DFT results

* Mn6Ta3ZrHf2 (Cmmm, No. 65): optB86b-vdW (remark: doubtful: it includes the strain energy of another functional's geometry) ΔE_f -0.24 eV per atom
* WVSr2O6 (Fm-3m, No. 225): HSE (remark: not the ground state; doubtful) ΔE_f -2.75 eV per atom
* ZnSr2O2Br2 (C2/m, No. 12): MACE-MPA-0 (machine-learned potential) ΔE_f -2.30 eV per atom
* CsRbInGaO4 (I-4): MACE-MPA-0 (machine-learned potential) ΔE_f -1.76 eV per atom
* Rb2PbCl6 (P-3m1): GGA-PBEsol ΔE_f -1.35 eV per atom; vs lab value: Rb2PbCl6 (Fm-3m): formation enthalpy -1293 kJ/mol, or -1.489 eV/atom (single crystal, 298 K)
* MnSiO3 (Pmma, No. 51): rVV10 (remark: not the ground state) ΔE_f -2.21 eV per atom; vs lab value: MnSiO3 (P-1): formation enthalpy -1320.9 kJ/mol (298 K)
* Al3Ir4Mo (P4/mmm, No. 123): r²SCAN ΔE_f -0.67 eV per atom
* Sn4SSe7 (P3m1, No. 156): optB86b-vdW (remark: doubtful: it includes the strain energy of another functional's geometry) ΔE_f -0.39 eV per atom
* In4AlPSb4 (I-4m2): GGA-PBEsol ΔE_f -0.08 eV per atom
* Pd3W (I4/mmm, No. 139): PET-OMAD-S (machine-learned potential) ΔE_f -0.08 eV per atom
* Au3Ta (P4/mmm, No. 123): vdW-DF3-opt2 ΔE_f -0.09 eV per atom
* PbCdGeO4 (Pmc21, No. 26): r²SCAN ΔE_f -1.04 eV per atom
* In2CdSiAsP3 (Cm, No. 8): PET-OMAD-S (machine-learned potential) ΔE_f -0.19 eV per atom
* HgCdZnO3 (P1, No. 1): GGA-PBEsol ΔE_f -0.89 eV per atom
* SiO2 (Pnma, No. 62): r²SCAN+rVV10 ΔE_f -2.88 eV per atom; vs lab value: SiO2 (alpha, P3121): formation enthalpy -910.94 kJ/mol (298 K)
* In2SbAlP3As (Pm): HSE ΔE_f -0.18 eV per atom
* In2TlRbCl4 (P2/m, No. 10): GGA-PBEsol ΔE_f -1.12 eV per atom
* W2CSe2 (R-3m, No. 166): SCAN+rVV10 ΔE_f -0.11 eV per atom
* PtW3Hf2 (R-3m, No. 166): PET-OMat-S (machine-learned potential) ΔE_f -0.29 eV per atom
* ScLuCS (R3m, No. 160): GGA-PBEsol ΔE_f -1.40 eV per atom
* SnHf2SiO8 (I-4m2, No. 119): GGA-PBEsol ΔE_f -2.86 eV per atom
* AlGaSb2 (P21/m, No. 11): PET-OMAD-S (machine-learned potential) ΔE_f -0.02 eV per atom
* SnY3As4 (Pm-3m, No. 221): OFR2 (remark: doubtful: it includes the strain energy of another functional's geometry) ΔE_f -1.23 eV per atom
* Cu2NiSiSe2Te2 (C2): DFT-LDA (remark: doubtful: it includes the strain energy of another functional's geometry) ΔE_f -0.10 eV per atom
* PtLaSi3 (I4mm, No. 107): r²SCAN ΔE_f -0.88 eV per atom
* Al5In2Sb7 (I-4m2, No. 119): AM05 (remark: doubtful: it includes the strain energy of another functional's geometry) ΔE_f -0.08 eV per atom
* HfCu2Se3 (P21/m, No. 11): r²SCAN ΔE_f -0.83 eV per atom
* ScKSe2 (R3m): r²SCAN ΔE_f -1.75 eV per atom
* AgCd2Fe (P4/mmm, No. 123): GGA-PBEsol ΔE_f 0.16 eV per atom
* MgHgZn3S5 (R3m): r²SCAN ΔE_f -0.95 eV per atom
* ZnSrBaF6 (Imm2, No. 44): DFT-LDA ΔE_f -3.66 eV per atom
* YGdO2F2 (C2/m, No. 12): r²SCAN ΔE_f -4.16 eV per atom